Computed values

When an In atom (bonded to 6 O; 3.30 Å from the defect) at an O vacancy holding two H (charge +2; as one H on metal and a hydroxyl; the missing O was bonded to 3 In; nearest metals In at 1.9 Å, In at 2.3 Å, In at 2.7 Å, Zn at 3.3 Å and Zn at 3.4 Å) in amorphous InZnO_x (In/Zn = 1/1) is calculated with r²SCAN (remark: such values missed their lab check, which had only other elements; a learned potential made the glass; includes a lasting rearrangement of the glass), the indium-115 quadrupolar coupling C_Q is 110 MHz and the EFG tensor asymmetry is 0.81. We ran HSE06 on r²SCAN geometries on an O atom (bonded to 1 In and 2 Ga at 1.83 to 2.16 Å) in amorphous In-Ga-Zn oxide (In:Ga:Zn = 2:3:1) (defect-free, quenched sample 7) (remark: such values missed their lab check; a learned potential made the glass) and found that its ¹⁷O QCC (C_Q) is 5.85 MHz. When C on N's site next to Hf on Al's site in wurtzite AlN [P63mc] (charge -1, spin 1/2, about Cs symmetry, nucleus: N with 4 Al at 1.85 to 1.91 Å, 3.6 Å from the atom with the most spin) is calculated with r²SCAN on HSE06 geometries (remark: in a test radical the isotropic part was over 25% off the all-electron value), the ¹⁴N isotropic hyperfine coupling constant is 41.8 MHz and the ¹⁴N dipolar HFCC A_dip (A∥ = A_iso + 2A_dip) is 2.48 MHz. We ran rev-vdW-DF2//r²SCAN+rVV10 on the etch step (*Si)2SnCl2 + Cl2(g) → (*Si)SnCl3 + *SiCl (Cl2 breaking the Sn-Si back bond; once the site has reacted with 1 Cl2; Sn in place of the reacting Si atom) on silicon (100) surface in the 2×1 reconstruction with one chlorine atom at each end of every dimer (1.18 nm² cell) (remark: not checked against measurements; includes the strain of a crowded layer) and found that its adsorption energy of the pre-reaction complex (negative if exothermic) is -0.25 eV. We ran r²SCAN on an ordered alloy with S substituting for 1 of 16 Ru atoms in Ru [#194] (neutral Ru15S cell of symmetry Pm, in tension along [0001], other stresses relaxed) (remark: the cell distorts with no load, and only one orientation of that was followed) and found that its ε_trans (⊥ load, ⊥ [2-1-10]) at ε_axial = +1% is -0.3 %, its ε_trans (⊥ load, ⊥ [2-1-10]) at ε_axial = +2.5% is -0.7 %, its ε_trans (⊥ load, ⊥ [2-1-10]) at ε_axial = +5% is -1.3 %, its ε_trans (⊥ load, ⊥ [2-1-10]) at ε_axial = +7.5% is -1.8 %, its ε_trans (⊥ load, ⊥ [2-1-10]) at ε_axial = +8.8% is -2.1 % and its ε_trans (⊥ load, ⊥ [2-1-10]) at ε_axial = +9.4% is -2.2 %. We ran r²SCAN+rVV10 on OH adsorbed on 4H-SiC(000-1), with one H on each top C atom (coverage 1.02 per nm², intact) (remark: not checked against measurements; a bond of the surface opens) and found that its adsorption energy, defined as E(adsorbate/surface) − E(surface) − E(free adsorbate) is -1.56 eV. We ran LAK on r²SCAN geometries on an O atom (bonded to 2 Ga and 1 Zn; to 2 Ga and 2 Zn without the defect; 3.95 Å from the defect) at interstitial H (charge -1; as a hydroxyl; nearest metals Ga at 2.5 Å, Ga at 2.5 Å, In at 2.6 Å, In at 2.7 Å and In at 2.8 Å) in amorphous phase of In-Ga-Zn-O with 4:1:1 cation stoichiometry (remark: such values missed their lab check; a learned potential made the glass; the structure isn't a minimum in HSE06; metals trap two of the electrons, and in HSE06 such forms are almost never as stable as charge +1; the sign means little, as η is near 1) and found that its ¹⁷O QCC (C_Q) is 4.28 MHz. We ran r²SCAN+rVV10 on the band of the Hf-N stretch of N bonded to two C and Hf (mixed with the rock of CH3 bonded to N; one mode per cell) at the reacting site before the step N-Hf(NH2)(NMe2)2* + NH3 → N-Hf(NH2)2(NMe2)* + HNMe2 (earlier: Hf(NMe2)4 binds at N-H and loses NMe2 as HNMe2, then NH3 replaces the grafted group's NMe2 with NH2, releasing HNMe2) on β-phase Si3N4 (0001) surface with areal densities of 6.0 NH2/nm² and 6.0 NH/nm² (1.5 nm² cell) (remark: such values missed their lab check in r2SCAN+rVV10) and found that its harm. freq. is 527 cm^-1 and its vibrational wavenumber in the harmonic approximation with hydrogen exchanged for deuterium is 460 cm^-1. When an N atom (bonded to 2 C) of intact adsorbed pyridine on diamond(100)-2×1, clean, symmetric-dimer model (coverage 0.99 per nm²) is calculated with r²SCAN on r²SCAN+rVV10 geometries, the Q_Bader of N (ground state) is -1.21 e. We ran transition-state theory on r²SCAN+rVV10 on one Ne atom on free-standing monolayer 1H-MoS2 with two neighbouring S vacancies in the upper face (remark: not checked against measurements; bonds of the sheet break open; new bonds form within the sheet; rough, by a factor of ten or more; no tunnelling) and found that its log10 of the through-sheet barrier-crossing rate (s⁻¹ per pore, from the gas phase at 1 bar, 25 °C) is -118.0, its log₁₀ of the preexponential factor A in s⁻¹ for crossing the membrane, per opening, from gas at 25 °C and 1 bar is 5.7, its log10 of the through-sheet barrier-crossing rate (s⁻¹ per pore, from the gas phase at 1 bar, 400 °C) is -48.8 and its log₁₀ of the preexponential factor A in s⁻¹ for crossing the membrane, per opening, from gas at 400 °C and 1 bar is 6.0. We ran r²SCAN on r²SCAN+rVV10 geometries on a C atom (in C4H8O; bonded to 3 H and C) of reacted butanal (turned into C5H11O (with CH3 from the slab, on Si)) on amorphous SiO2 (OSiMe3: 2.1 nm⁻², OH: 2.1 nm⁻²) (coverage 0.69 per nm²) (remark: one small patch, and a learned potential made the glass; the surface is metastable, as it has a lower form; other products may be lower) and found that its Q_Bader of C (ground state) is 0.00 e, its Bader charge of C with the core hole (hole charge included) is -1.11 e and its screening electrons gained by the adsorbate with the core hole (Bader count, which overstates charge transfer) is 0.10. We ran r²SCAN on a K_{Mo} center in Mo3Si [#223] and found that its Bader charge on K is 0.37 e, its magnetic moment on the K atom is 0 μB, its trace of the relaxation volume tensor is 7.8 Å³, its closest K-Mo contact is 2.44 Å and its closest K-Si contact is 2.80 Å. We ran r²SCAN on HSE06 geometries on the Si_{Hf}–La_{Hf} pair in o-HfO2 [#29] (charge 0, spin 1/2, about C1 symmetry, nucleus: Hf with 7 O at 2.05 to 2.23 Å, 2.23 Å from the atom with the most spin) (remark: a lower, rearranged state exists; the electron may be partly the host's own) and found that its net unpaired spin inside the atomic Voronoi polyhedron is -0.010 electrons. We ran r²SCAN on r²SCAN+rVV10 geometries on a free-standing (010) film of 10 cation layers cut from β (C2/m) Ga2O3 (indexed on a 12.2 × 3.0 × 5.8 Å cell, with 2 H2O taken up on each face per 69 Å² cell) (remark: not checked against measurements; sensitive to the arrangement of H) and found that its magnitude of the vacuum-level step across the film is 1.25 eV. When rock salt AlN with Zn on 4.17% of the cation sites and Ge on 4.17% of the cation sites (stress-free, one quasi-random Al44Zn2Ge2N48 cell) is calculated with r²SCAN+rVV10, the effective coordination number (ECN) of N is 5.9 and the average bond length l_av of N is 2.024 Å. We ran HSE on an Ag_{Si} center in zinc-blende Si0.5Ge0.5 [#216] (an ordered alloy, charge -1, spin 1, about C3v symmetry, nucleus: Si with 4 Ge at 2.39 to 2.41 Å, 3.9 Å from the atom with the most spin, mean of 6 alike) (remark: the ground state is unsure; the isotropic part lacks core polarization) and found that its ²⁹Si A-tensor principal component of least magnitude is -3.50 MHz, its middle principal silicon-29 HFC value by magnitude is -4.14 MHz and its ²⁹Si A-tensor eigenvalue of greatest magnitude is -9.86 MHz.